According to HSE06 hybrid DFT, the (100) face of CuF$_{6}$NiSr [C2, monoclinic] (10.8 Å thin film) has an electron affinity of 4.13 eV.

According to DFT (PBEsol), a (100) film of ScHf2Zn9 (about 8 Å thick (on the ordered crystal's own axes)) has a density of states within about 0.2 eV of the Fermi level of 0.623 states/eV per atom.

At the DFT (PBEsol) level, the point defect Tc$_{\mathrm{Re}}$ in Cs$_{3}$O$_{4}$Re [Imm2, orthorhombic] (1 of 4 replaced) shows a calculated gap between filled and empty levels of 0.907 eV.

At the r2SCAN meta-GGA level, AsBa$_{2}$GePd$_{6}$ [R$\bar{3}$m, rhombohedral] shows a lattice constant a of 6.710 Å, a lattice constant c of 16.75 Å, a density of 8.092 g/cm³, a mean distance to the nearest neighbour of 2.618 Å and a shortest distance between two atoms of 2.450 Å.

At the HSE06 hybrid DFT level, the point defect Cr$_{\mathrm{Si}}$ in zinc silicate-II (1 of 4 replaced) shows a substitution energy of 3.59 eV.

According to WC, the point defect Cu$_{\mathrm{i}}$[0] in AsGaInSb [P$\bar{4}$m2, tetragonal] (32-atom host supercell, chemical potentials taken from the elemental phases) (remark: doubtful: it includes the strain energy of another functional's geometry) has a formation energy of 1.15 eV.

At the DFT (PBEsol) level, Cd$_{4}$S$_{3}$Te [Cm, monoclinic] shows a formation energy of -0.54 eV/atom.

According to r2SCAN meta-GGA, the point defect Pd$_{\mathrm{Cu}}$ (next to 12 Co, 3 Cu and 1 Nb) in Co$_{8}$Cu$_{2}$NbTi [Cm, monoclinic] (1 of 6 replaced) (remark: doubtful: two programs disagree under PBEsol) has a net spin moment of the cell of 35.61 μB.

According to r2SCAN meta-GGA, the (110) face of AuGeLa$_{2}$ [Fm$\bar{3}$m, cubic] (5.3 Å thin film) has a calculated band gap of 0.00 eV.

According to HSE06 hybrid DFT, the point defect V$_{\mathrm{Fe}}$[0] in Co$_{3}$Fe$_{2}$MnNi$_{6}$ [P2/m, monoclinic] (24-atom host supercell, chemical potentials taken from the elemental phases) (remark: doubtful: it includes the strain energy of another functional's geometry) has a formation energy of 1.78 eV.

According to DFT (PBEsol), the (010) face of Ag$_{3}$Al$_{3}$Co$_{2}$ [Cm, monoclinic] (5.7 Å thin film) has a density of states within about 0.2 eV of the Fermi level of 0.646 states/eV per atom, a spin polarisation near the Fermi level of -24.62 % and a largest spin moment on one atom of 1.194 μB.

According to r2SCAN meta-GGA, the (100) face of CrHfN [P4/nmm, tetragonal] (7.7 Å thin film) (remark: doubtful) has a calculated band gap of 0.00 eV.

According to HSE06 hybrid DFT, the (100) face of CoH$_{3}$Sc [Cmcm, orthorhombic] (3.4 Å thin film) has a largest spin moment on one atom of 1.130 μB.

According to HSE12, the point defect V$_{\mathrm{N}}$[0] (site 2 of 4) in AlN$_{4}$NbW$_{2}$ [Pm, monoclinic] (periodic cell with 32 atoms) has a density of states within about 0.4 eV of the Fermi level of 0.172 states/eV per atom.

According to DFT (PBEsol), HfMgNi [P$\bar{6}$2m, hexagonal] has a formation energy of -0.16 eV/atom.

According to DFT (PBEsol), ThCr2Si2-type Ir$_{2}$Si$_{2}$Tb has a density of states within about 0.2 eV of the Fermi level of 1.423 states/eV per atom, a spin polarisation near the Fermi level of -75.13 % and a largest spin moment on one atom of 5.881 μB. In the lab, it shows an ordered moment of 8.1 μB (I, for Tb).